First-principles data

At the the study of a defect in DD-RSH-CAM (with r2SCAN+rVV10's lattice and size correction) level, S on Cl's site in Si2AsPCl2 (P3) shows a DD-RSH-CAM donor transition level below the conduction band minimum of 2.63 eV, a defect acceptor level above the VBM (DD-RSH-CAM) of 2.17 eV and a deepest defect level from the nearest band edge (DD-RSH-CAM) of 2.09 eV. At the the study of a defect in DD-RSH-CAM (with r2SCAN's lattice and size correction) level, the H interstitial (Hᵢ) in thortveitite-type In₂Si₂O₇ shows a DD-RSH-CAM donor transition level below the conduction band minimum of 0.37 eV, a defect acceptor level above the VBM (DD-RSH-CAM) of 6.18 eV, a deepest defect level from the nearest band edge (DD-RSH-CAM) of 0.37 eV and a DD-RSH-CAM formation energy of H_i⁺ at the VBM referenced to H₂ gas of -3.68 eV. At the the study of a defect in DD-RSH-CAM (with r2SCAN's lattice and size correction) level, a Na-for-Sr substitution (NaSr) in double perovskite Sr₂AlTaO₆ (Fm3̄m) shows a DD-RSH-CAM donor transition level below the conduction band minimum of 5.47 eV, a defect acceptor level above the VBM (DD-RSH-CAM) of 1.22 eV and a deepest defect level from the nearest band edge (DD-RSH-CAM) of 1.22 eV. According to the study of a defect in DD-RSH-CAM (with r2SCAN's lattice and size correction), the H interstitial (Hᵢ) in Cd1 Cu2 Se4 Si1 (I4̄2m) has a DD-RSH-CAM donor transition level below the conduction band minimum of 0.72 eV, a defect acceptor level above the VBM (DD-RSH-CAM) of 1.39 eV, a deepest defect level from the nearest band edge (DD-RSH-CAM) of 0.72 eV and a DD-RSH-CAM formation energy of H_i⁺ at the VBM referenced to H₂ gas of 0.73 eV. According to the study of a defect in DD-RSH-CAM (with r2SCAN+rVV10's lattice and size correction), a S-site vacancy (VS) in Ag4 Ba1 S8 Si2 Sr1 (P222) has a DD-RSH-CAM donor transition level below the conduction band minimum of 2.41 eV and a depth of the deepest anion vacancy level from the nearest band edge (DD-RSH-CAM) of 0.15 eV. According to a hydrogen-like model (on r2SCAN+rVV10's band mass), a N-site vacancy (VN) in Al1 In1 N4 Sn1 Zn1 (Pc) (remark: a hydrogen-like estimate) has a DD-RSH-CAM donor transition level below the conduction band minimum of 0.02 eV. According to the study of a defect in DD-RSH-CAM (with r2SCAN's lattice and size correction), a P-for-S substitution (PS) in Cd1 Cu2 S4 Si1 (Pc) has a DD-RSH-CAM donor transition level below the conduction band minimum of 3.15 eV, a defect acceptor level above the VBM (DD-RSH-CAM) of 1.52 eV and a deepest defect level from the nearest band edge (DD-RSH-CAM) of 1.52 eV. According to the study of a defect in DD-RSH-CAM (with r2SCAN's lattice and size correction), interstitial H in Y2(CN2)3 (C2/m) has a DD-RSH-CAM donor transition level below the conduction band minimum of 1.38 eV, a defect acceptor level above the VBM (DD-RSH-CAM) of 3.15 eV, a deepest defect level from the nearest band edge (DD-RSH-CAM) of 1.38 eV and a DD-RSH-CAM formation energy of H_i⁺ at the VBM referenced to H₂ gas of -1.50 eV. At the the study of a defect in DD-RSH-CAM (on r2SCAN's structures) level, O vacancy in Zr3GeO8 (I-42m) shows a DD-RSH-CAM donor transition level below the conduction band minimum of 2.94 eV, a defect acceptor level above the VBM (DD-RSH-CAM) of 5.85 eV and a deepest defect level from the nearest band edge (DD-RSH-CAM) of 2.94 eV. At the the study of a defect in DD-RSH-CAM (with r2SCAN's lattice and size correction) level, the H interstitial (Hᵢ) in pyrite-type ZnS₂ shows a DD-RSH-CAM donor transition level below the conduction band minimum of 1.96 eV, a defect acceptor level above the VBM (DD-RSH-CAM) of 0.88 eV, a deepest defect level from the nearest band edge (DD-RSH-CAM) of 0.88 eV and a DD-RSH-CAM formation energy of H_i⁺ at the VBM referenced to H₂ gas of 0.93 eV. According to a hydrogen-like model (on r2SCAN+rVV10's band mass), a Br-site vacancy (VBr) in Al2 Br2 Li3 Sb1 Te2 (I4̄m2) (remark: a hydrogen-like estimate) has a DD-RSH-CAM donor transition level below the conduction band minimum of 0.09 eV and a depth of the deepest anion vacancy level from the nearest band edge (DD-RSH-CAM) of 0.09 eV. At the a hydrogen-like model (on r2SCAN's band mass) level, N vacancy in ZnGa2SnN4 (Pc) (remark: a hydrogen-like estimate) shows a DD-RSH-CAM donor transition level below the conduction band minimum of 0.02 eV and a depth of the deepest anion vacancy level from the nearest band edge (DD-RSH-CAM) of 0.02 eV.